Computed values

At the HSE06 hybrid DFT level, interstitial P in rhombohedral LaAlO3 (R-3c) (remark: a lower state may be missing; this method missed its lab check) shows a most positive thermodynamically stable charge state of 5 e and a lowest stable charge state of -1 e.